Computed values

Within r²SCAN, rhombohedral YZr3Ru4 [R-3m] is found to have an imaginary part of the interband dielectric function at 3 eV of 18 and an imaginary part of the interband dielectric function at 5 eV of 12.
tetragonal Ba2Ir3ZnSn4 [P-4m2] was studied in r²SCAN, where its imaginary part of the interband dielectric function at 0.5 eV equals 78, its imaginary part of the interband dielectric function at 0.75 eV equals 40, its imaginary part of the interband dielectric function at 1 eV equals 25, its imaginary part of the interband dielectric function at 1.25 eV equals 22, its imaginary part of the interband dielectric function at 1.5 eV equals 20 and its imaginary part of the interband dielectric function at 2 eV equals 17.